Crystal & Case & Functional & Remark & Shortest lattice parameter of the pseudocubic cell [Å] & Pseudocubic lattice parameter bpc, with apc ≤ bpc ≤ cpc [Å] & Longest pseudocubic lattice constant [Å] \\
\hline
antipolar orthorhombic (Pbca) Hf0.5Zr0.5O2 with Ga on 6.25% of the cation sites and compensating vacancies on 1.56% of the O sites & clamped to the polar phase's (111) plane at -2% biaxial strain, in its own lowest orientation, one quasi-random Hf15Zr15Ga2O63 cell & DFT-r2SCAN & not checked against measurements & 4.979 & 5.046 & 5.200 \\